Simulation summary

PBEsol run on α-Ga2O3 (space group R-3c), (0001) surface finished: ionization potential = 6.92 eV
r2SCAN run on PdPrKO3 (space group C2/m, monoclinic), (001) facet (remark: 4f levels left out) finished: ionization potential = 2.52 eV
r²SCAN+rVV10 run on ZnBaSbF (space group P4/nmm, tetragonal), (102) facet finished: ionization potential = 3.37 eV
r2SCAN run on Li2SrTa2O7 (space group I4/mmm), (001) surface finished: ionization potential = 5.43 eV